BiSrAsS6 (space group P312) by HSE12 (remark: doubtful: it includes the strain energy of another functional's geometry) -> formation energy referenced to the P-31m phases of SrBi2S6 and SrAs2S6 18.38 meV atom⁻¹